amorphous HfO₂ with 6.7 OH/nm², reaction OH* + BuNH2 → C4H10N* + H2O (BuNH2 = butylamine), surface cell area 1.19 nm² / r²SCAN+rVV10 (remark: one patch of a glass that a learned potential made) / Bader charge of the reacting Hf atom at the transition state 2.69 e / Bader charge of the reacting O atom at the transition state -1.27 e / Bader charge of the reacting N atom at the transition state -1.30 e / Bader charge of the reacting H atom at the transition state 0.60 e